| Compound | Space group | Functional | ΔHf [eV/atom] |
|---|---|---|---|
| Cu8Al | I4/mmm | r2SCAN | -0.1 |
| Sr2CdSbP | Cmc21 | r2SCAN+rVV10 | -1.1 |
| Re2OBr8 | P-1 | r2SCAN+rVV10 | -0.5 |
| Sr3Ni4Ir2 | C2/m | r2SCAN | -0.1 |
| TaVIr2 | P4/mmm | r2SCAN | -0.6 |
| Fe2PSe3 | Pm | r2SCAN | -0.3 |
| Sr2LaInTe4 | P2/m | r2SCAN+rVV10 | -1.6 |
| K3CoF6 | C2/m | r2SCAN+U | -2.7 |
| MgCuGa | P-62m | r2SCAN | -0.2 |
| LaAg2 | Imma | r2SCAN | -0.3 |
| BaSr6Ca2 | C2/m | r2SCAN | 0.0 |
| Y2TiNbGe2 | P-4m2 | r2SCAN | -0.8 |
| Zn5Ga2 | I4/mmm | r2SCAN | 0.1 |
| Li5AlCl8 | Cmmm | r2SCAN | -2.0 |
| SrIr4Ga2Ge4 | I-42m | r2SCAN | -0.6 |
| CeDyHo2N4 | P2/m | r2SCAN | -1.9 |